Computed values

With r2SCAN, we obtain for nickel interstitial migration in diniobium nitride (Nb2N) (space group P-31m) a nickel Bader net charge in the minimum-energy state of -1.00 e, a m_Ni, lowest-energy state of 0.0 μ_B, a defect-induced volume change upon relaxation, lowest-energy state of 10.1 Å3, a closest Ni-Nb contact in the lowest-energy structure of 2.33 angstrom and a closest Ni-N contact in the lowest-energy structure of 2.58 angstrom.
With r2SCAN, we obtain for Ni on Ta's site at the top of the slip by 1/2[1-11] on (110) in Ta (space group Im-3m) a Q_Bader(Ni), site nearest the fault plane of -1.01 e, a d_min(Ni–X) at the site nearest the fault plane, X = any neighboring atom of 2.67 angstrom, a net atomic charge of Ni from Bader analysis, far from the fault of -0.94 e, a shortest interatomic distance to Ni at a site far from the fault of 2.818 angstrom and a defect relaxation volume away from the fault, in the bulk-like region of -7.2 Å3.
With r2SCAN on r2SCAN+rVV10 geometries, we obtain for a surface Ni atom (bonded to 6 Al and 4 Ni, and to Si of the adsorbate; 0.1 Å below the adsorbate-free surface's top heavy atom) beside reacted SiMe2Cl2 (split into C2H6ClSi (on Al and Ni) and Cl (on Al and Ni)) on bare NiAl(110) (coverage 1.08 per nm²) (remark: other products may be lower) a Ni Bader charge (ground state) of -1.91 e and a Bader charge on Ni in the core-hole state, including the charge of the hole of -1.12 e.
With r2SCAN, we obtain for vacancy-mediated migration of nickel in tantalum disilicide (TaSi2) (space group P6_222) (substituting for Ta, as a complex with a vacant Ta site) a QTAIM (Bader) net atomic charge of Ni at the saddle point of -0.24 e, a Ni magnetic moment at the saddle point of 0.0 μ_B, a saddle-point relaxation volume of -0.1 Å3, a shortest Ni-Si interatomic distance at the saddle point of 2.39 angstrom and a shortest Ni-Ta interatomic distance at the saddle point of 2.83 angstrom.
With r2SCAN, we obtain for Ni_Ag at the ISF on the (111) plane in elemental silver (Ag) (space group Fm-3m) a Q_Bader(Ni), site nearest the fault plane of 0.05 e, a d_min(Ni–X) at the site nearest the fault plane, X = any neighboring atom of 2.835 angstrom, a net atomic charge of Ni from Bader analysis, far from the fault of 0.06 e, a shortest interatomic distance to Ni at a site far from the fault of 2.835 angstrom and a defect relaxation volume away from the fault, in the bulk-like region of -7.1 Å3.
With r2SCAN, we obtain for vacancy-mediated migration of nickel in scandium trialuminide (Al3Sc) (space group Pm-3m) (substituting for Al, as a complex with a vacant Al site) a QTAIM (Bader) net atomic charge of Ni at the saddle point of -1.31 e, a Ni magnetic moment at the saddle point of 0.0 μ_B, a saddle-point relaxation volume of -2.9 Å3, a shortest Ni-Al interatomic distance at the saddle point of 2.61 angstrom and a shortest Ni-Sc interatomic distance at the saddle point of 2.84 angstrom.
With r2SCAN, we obtain for nickel at an interstitial site (Ni_i) in TiTaN2 (space group I4_1/amd) (ordered phase of the alloy) a Bader charge on Ni of 0.27 e, a Ni site moment, m(Ni) of 0.0 μ_B, a relaxation volume ΔV_rel of 16.5 Å3, a shortest Ni-N interatomic distance of 1.88 angstrom, a shortest Ni-Ti interatomic distance of 2.16 angstrom and a shortest Ni-Ta interatomic distance of 2.35 angstrom.
With r2SCAN on r2SCAN+rVV10 geometries, we obtain for a surface Ni atom (bonded to 4 Si, and to C of the adsorbate; 0.2 Å above the adsorbate-free surface's top heavy atom) beside reacted Cr(CO)6 (split into C5CrO5 (on Ni and Si) and CO (on Ni)) on bare, unpassivated NiSi(010) (space group No. 62, Pnma setting, b shortest) (at a coverage of 0.89/nm²) (remark: the thin slab distorts; the surface is metastable, as it has a lower form; other products may be lower) a Ni Bader charge (ground state) of -0.29 e and a Bader charge on Ni in the core-hole state, including the charge of the hole of 0.02 e.
With r2SCAN, we obtain for Ni substituting for Zr in amorphous Ni50Zr50 (sample mean, one value per site) (remark: a learned potential made the glass) a Bader charge of Ni of -0.64 e, a VB(Ni) of 15.9 Å3, a m_Ni of 0.0 μ_B and a nearest-neighbor distance of Ni of 2.49 angstrom.
With r2SCAN, we obtain for nickel replacing boron (Ni_B) in zirconium diboride (ZrB2) (space group P6/mmm) a Bader charge on Ni of -0.97 e, a Ni site moment, m(Ni) of 0.0 μ_B, a relaxation volume ΔV_rel of 8.6 Å3 and a shortest Ni-B interatomic distance of 1.95 angstrom.
Calculations on Ni migration by the vacancy mechanism in Ru (space group P63/mmc) (on Ru's site, paired with a vacancy of Ru) with r2SCAN yield a QTAIM (Bader) net atomic charge of Ni at the saddle point of -0.02 e, a Ni magnetic moment at the saddle point of 0.2 μ_B, a saddle-point relaxation volume of -4.4 Å3 and a shortest Ni-Ru interatomic distance at the saddle point of 2.43 angstrom.
With r2SCAN+rVV10, we obtain for single Ni atom on free-standing graphene with a six-atom vacancy (one ring removed) whose 6 edge atoms are each terminated by one H (at its adsorption site) a Bader charge of Ni of 0.47 e, a Hirshfeld spin population of Ni, N↑ − N↓ of 0.00 μ_B, a net magnetic moment (spin) of 0 μ_B and a nearest-neighbour Ni–C distance of 1.97 angstrom.
With r2SCAN+rVV10, we obtain for one Ni atom on suspended single-layer h-BN with a double vacancy (at its adsorption site) a Bader charge of Ni of 0.68 e, a Hirshfeld spin population of Ni, N↑ − N↓ of 1.36 μ_B, a net magnetic moment (spin) of 2 μ_B, a nearest-neighbour Ni–N distance of 1.86 angstrom and a nearest-neighbour Ni–B distance of 2.11 angstrom.
Calculations on interstitial Ni at the intrinsic stacking fault on (111) in Ge (space group Fd-3m) (charge 0) with r2SCAN (VASP) yield a Bader charge on Ni at the most stable fault site of -0.1 e, a distance from Ni to its nearest Ge neighbour at the most energetically favourable site in the fault of 2.402 angstrom, a net atomic charge of Ni from Bader analysis, far from the fault of -0.1 e, a smallest nickel–germanium separation well away from the fault of 2.405 angstrom and a defect relaxation volume away from the fault, in the bulk-like region of 7.3 Å3.
Calculations on Ni_Cu at the unstable stacking fault along the 1/6[11-2] slip path on (111) in copper (Cu) (space group Fm-3m) with r2SCAN yield a Q_Bader(Ni), site nearest the fault plane of -0.08 e, a d_min(Ni–X) at the site nearest the fault plane, X = any neighboring atom of 2.456 angstrom, a net atomic charge of Ni from Bader analysis, far from the fault of -0.08 e, a shortest interatomic distance to Ni at a site far from the fault of 2.516 angstrom and a defect relaxation volume away from the fault, in the bulk-like region of -1.3 Å3.
With r2SCAN+rVV10, we obtain for Ni/1H-MoSe2 free-standing monolayer with a four-Se vacancy cluster made of two adjacent empty columns (one Ni atom) (at its adsorption site) a Bader charge of Ni of -0.04 e, a Hirshfeld spin population of Ni, N↑ − N↓ of 0.00 μ_B, a net magnetic moment (spin) of 0 μ_B, a nearest-neighbour Ni–Mo distance of 2.34 angstrom and a nearest-neighbour Ni–Se distance of 2.41 angstrom.
Calculations on isolated Ni atom on free-standing monolayer 1H-MoS2 stretched biaxially by 6%, with two closest-spaced S vacancies on opposite faces (at its adsorption site) with r2SCAN+rVV10 yield a Bader charge of Ni of -0.50 e, a Hirshfeld spin population of Ni, N↑ − N↓ of 0.03 μ_B, a net magnetic moment (spin) of 2 μ_B and a nearest-neighbour Ni–Mo distance of 2.28 angstrom.
With r2SCAN, we obtain for nickel replacing nitrogen (Ni_N) in tungsten mononitride (WN) (space group Pm-3m) a Bader charge on Ni of -0.12 e, a Ni site moment, m(Ni) of 0.0 μ_B, a relaxation volume ΔV_rel of 4.5 Å3, a shortest Ni-N interatomic distance of 2.24 angstrom and a shortest Ni-W interatomic distance of 2.48 angstrom.
Calculations on one Ni atom on free-standing monolayer 1H-WS2 with O in place of one S of the upper face (where it lands from below) with r2SCAN+rVV10 yield a Bader charge of Ni of 0.38 e, a Hirshfeld spin population of Ni, N↑ − N↓ of 0.00 μ_B, a net magnetic moment (spin) of 0 μ_B, a nearest-neighbour Ni–S distance of 2.10 angstrom and a nearest-neighbour Ni–W distance of 2.52 angstrom.
With r2SCAN, we obtain for Ni migration by the vacancy mechanism in ZrN (space group Fm-3m) (on N's site, paired with a vacancy of N) a nickel Bader net charge in the minimum-energy state of -1.81 e, a m_Ni, lowest-energy state of 0.0 μ_B, a defect-induced volume change upon relaxation, lowest-energy state of 9.9 Å3 and a closest Ni-Zr contact in the lowest-energy structure of 2.37 angstrom.
Calculations on one nickel atom on an unsupported 1T-phase SnS2 monolayer with one sulfur vacancy on the upper side (as adsorbed, incident from above) with r2SCAN+rVV10 yield a Bader charge of Ni of 0.26 e, a Hirshfeld spin population of Ni, N↑ − N↓ of 0.00 μ_B, a net magnetic moment (spin) of 0 μ_B, a nearest-neighbour Ni–S distance of 2.07 angstrom and a nearest-neighbour Ni–Sn distance of 2.37 angstrom.
Calculations on nickel interstitial migration in titanium monocarbide (TiC) (space group Fm-3m) with r2SCAN yield a nickel Bader net charge in the minimum-energy state of 0.08 e, a m_Ni, lowest-energy state of 0.0 μ_B, a defect-induced volume change upon relaxation, lowest-energy state of 16.3 Å3, a closest Ni-C contact in the lowest-energy structure of 1.92 angstrom and a closest Ni-Ti contact in the lowest-energy structure of 2.16 angstrom.
With PBEsol, we obtain for cleavage fracture on a (110) plane decorated with Ni_Fe substitutional defects in iron (Fe) (space group Im-3m) (4.55 Ni atoms/nm² (1 per 4 primitive in-plane cells), charge-neutral supercell, cleavage plane between atomic layers 1.97 Å apart, Ni in the crystal prior to cleavage) a Bader charge on Ni of -0.30 e, a shortest Ni-Fe interatomic distance of 2.415 angstrom, a Ni site moment, m(Ni) of 0.93 μ_B and an out-of-plane expansion at the sheet of 0.04 angstrom.
Calculations on Ni_i in amorphous CaMgSi2O6 (defect charge +1, ensemble average over cells) with r2SCAN (remark: a learned potential made the glass) yield a Bader charge of Ni at the transition state of migration of 0.68 e, a total magnetization at the diffusion saddle point of 1 μ_B, a NN distance of Ni (migration transition state, TS) of 1.92 angstrom and a transition-state strain energy of the glass matrix for migration of 1.69 eV.